Co2PtNi5 intermetallic in P4/mmm, tetragonal was studied in GGA-PBEsol, where its volume per atom equals 11.1 Å3/atom.